Computed values

Experimentally, Pb2MgWO6 (C2221) has a density of 9190 kg/m³, or 9.19 g/cm³. Within r²SCAN+rVV10, cubic double perovskite lead magnesium tungstate is found to have a density of 9.53 g/cm³, an energy above competing phases of 11 meV/atom and a cohesive energy of 5.49 eV/atom. cubic IrNi4Zr (F-43m, No. 216) was studied in DFT-PBE, where its density equals 11.13 g/cm³, its energy above competing phases equals 2 meV/atom, its cohesive energy equals 5.81 eV/atom and its states at Fermi level equals 0.89 per eV per atom. Within DFT-r2SCAN, orthorhombic Ir2AcP (Cmcm, No. 63) is found to have a density of 13.78 g/cm³, an energy above competing phases of 67 meV/atom, a cohesive energy of 6.24 eV/atom and a states at Fermi level of 0.33 per eV per atom. Within DFT-r2SCAN, tetragonal InPt2La2 (P4/mbm, No. 127) is found to have a density of 10.49 g/cm³, a cohesive energy of 5.49 eV/atom and a states at Fermi level of 0.607 per eV per atom. Within r²SCAN+rVV10, tetragonal LaSbOSe2 (P4/nmm, No. 129) is found to have a density of 6.02 g/cm³, an energy above competing phases of -20 meV/atom, a cohesive energy of 4.92 eV/atom and a states at Fermi level of 0.01 per eV per atom. Within DFT-r2SCAN, delta-tantalum oxynitride is found to have a density of 8.93 g/cm³, an energy above competing phases of 74 meV/atom and a cohesive energy of 7.30 eV/atom. Within r²SCAN+rVV10, cubic Pd3LaSe4 (Pm-3n, No. 223) is found to have a density of 7.35 g/cm³, an energy above competing phases of -1 meV/atom, a cohesive energy of 4.53 eV/atom and a states at Fermi level of 0.41 per eV per atom. In experiments on Ni3S4 (Fd-3m), the density is 4.7458 g/cm³ (300 K). Within DFT-PBE, trigonal trinickel tetrasulfide (Ni3S4) (P-3m1, No. 164) is found to have a density of 4.04 g/cm³, an energy above competing phases of 81 meV/atom, a cohesive energy of 4.09 eV/atom and a states at Fermi level of 0.73 per eV per atom.